Simulation summary

formula  case  method  remark  result
a free-standing (001) film of 6 cation layers cut from non-polar orthorhombic (Pbcn) HfO2  indexed on a 4.9 × 5.7 × 5.2 Å cell, with 1 H2O taken up on each face per 28 Å² cell  PBEsol on r²SCAN+rVV10 geometries  not checked against measurements  relative energy (references: bulk monoclinic P21/c and free H2O, 0 K) 326.3 meV per cation; bulk energy of the parent phase with respect to monoclinic P21/c bulk 133.1 meV per cation
free-standing Hf0.5Zr0.5O2 slab (parent phase: monoclinic P21/c, orientation: (010), cation layers: 6)  alternating Hf and Zr planes, 3 H2O adsorbed per 27 Å² cell on each surface  r²SCAN on r²SCAN+rVV10 geometries  not checked against measurements  relative energy (references: bulk monoclinic P21/c and free H2O, 0 K) -158.8 meV per cation